| Formula | Space group | Case | Functional | Energy to create a vacancy of the most electropositive constituent [eV] | Total magnetic moment difference (cell with one vacancy minus perfect cell) [μB] |
|---|---|---|---|---|---|
| PaAl4 | Imma | neutral Pa vacancy | r2SCAN meta-GGA | 2.72 | 0.00 |